crystal & symmetry & method & mean distance from La to its 8 nearest neighbours [Å] & mean distance from Lu to its 8 nearest neighbours [Å] \\
\hline
lanthanum lutetium tungsten oxide LaLuW$_{3}$O$_{12}$ & Cc, #9 & r2SCAN & 2.490 & 2.353 \\